Calculated properties

At the SevenNet-l3i5 (machine-learned potential) level, Ca3TiCBi2 (P-6m2) shows a ΔHf of -0.39 eV/atom.
At the GGA-PBE level, GeSi2 (Cm, #8) (-0.75% uniaxial strain parallel to [001]) shows a distance from Si to its farthest first-shell neighbor of 2.433 Å and an average strain perpendicular to the loading direction of 0.187 %.
According to PBEsol+U, TiIrO4 (P2_1/c, #14) has a N(E) within ~0.4 eV of EF of 0.374 states/eV per atom.
According to GGA-PBE, NaCl-type gallium(III) nitride has a Debye characteristic temperature from elastic data of 689.4 K. In experiments on GaN (P63mc), the Debye temperature is 600 K (298 K).